Compound; System; Theory; Remark; CBM weight on layer 4 from the bottom [%]; CBM weight on layer 5 from the bottom [%]; CBM weight on layer 6 from the bottom [%]; CBM weight on layer 7 from the bottom [%]
van der Waals stack of 7 WSe₂ sheets in the order AbA, BcB, CaC, AbA, BcB, CaC, AbA; sites lettered from the bottom, anions in capitals; HSE06 on r2SCAN+rVV10 geometries; not checked against measurements; 12; 4; 1; 0.00
7-layer stack of BN in Ab Bc Ca Ab Bc Ca Ab stacking; sites lettered from the bottom, anions in capitals; HSE06 on r2SCAN+rVV10 geometries; not checked against measurements; 10; 24; 37; 26